According to rev-vdW-DF2, the reaction AlH(Cp)* → Al(Cp)* + H* on Al-terminated θ-CuAl2(001) (remark: this method missed its lab check) has an activation barrier from the adsorbed reactant of 0.28 eV.